DFT-PBEsol gives W3MoC4 [Imm2] (-1.5% uniaxial strain along [100]) a longest distance from C to its first shell of neighbours of 2.196 Å and a mean transverse strain of 0.345 %.
DFT-PBEsol predicts that Ge2SiC [Pmm2] (at 12 GPa) has a longest distance from C to its first shell of neighbours of 1.962 Å and a change in volume of -9.037 %.
DFT-PBEsol predicts that orthorhombic C2GeSi3 [Cmc2_1] has a longest distance from C to its first shell of neighbours of 1.947 Å.
DFT-PBEsol predicts that orthorhombic CMnNb [Pnc2] (uniaxial strain ε = +3.6% along [001]) has a longest distance from C to its first shell of neighbours of 2.143 Å and a mean transverse strain of -0.829 %.
DFT-PBE predicts that orthorhombic C2CoCu [Amm2] (3 GPa) (remark: doubtful: the run may have ended in a false, metastable or unconverged electronic or spin state) has a longest distance from C to its first shell of neighbours of 1.468 Å and a change in volume of -3.879 %.
DFT (r2SCAN) predicts that orthorhombic CNTi2 [Pmm2] (uniaxial strain ε = -0.8% along [010]) has a longest distance from C to its first shell of neighbours of 2.178 Å and a mean transverse strain of 0.150 %.
DFT (r2SCAN) gives monoclinic C2VZr [C2/m] (uniaxial strain ε = -1.6% along [100]) a longest distance from C to its first shell of neighbours of 2.350 Å and a mean transverse strain of 0.458 %.
DFT-PBEsol predicts that monoclinic CHf2N [C2/m] (uniaxial strain ε = -3% along [100]) has a longest distance from C to its first shell of neighbours of 2.296 Å and a mean transverse strain of 0.734 %.
DFT-PBE predicts that HfTiC2 [Pmmn] (+0.75% biaxial strain in the (010) plane) has a longest distance from C to its first shell of neighbours of 2.331 Å and a strain normal to the (010) plane of -0.334 %.
DFT-PBEsol predicts that orthorhombic C5Ta3VW [Imm2] (ε_biax = -1% in the (001) plane) has a longest distance from C to its first shell of neighbours of 2.220 Å and a strain normal to the (001) plane of 0.726 %.
DFT-PBEsol gives monoclinic C2Ni6ScTe2 [Pm] (ε_biax = +1.2% in the (100) plane) a longest distance from C to its first shell of neighbours of 2.013 Å and a strain normal to the (100) plane of -0.950 %.
DFT-PBE predicts that orthorhombic carborundum [Imm2] has a longest distance from C to its first shell of neighbours of 1.639 Å.
r2SCAN+rVV10 predicts that Si7C9 [Pmm2] has a longest distance from C to its first shell of neighbours of 1.716 Å.
DFT-PBEsol predicts that Si6C5Ge [Cm] (+1.6% uniaxial strain along [001]) has a longest distance from C to its first shell of neighbours of 2.030 Å and a mean transverse strain of -0.447 %.
DFT-PBE gives AgAlB4C4 [P2/m] (+1% uniaxial strain along [001]) a longest distance from C to its first shell of neighbours of 1.636 Å and a mean transverse strain of -0.234 %.
DFT (LDA) predicts that orthorhombic molybdenum hemicarbide (ε_biax = +1% in the (001) plane) has a longest distance from C to its first shell of neighbours of 2.110 Å and a strain normal to the (001) plane of -0.800 %.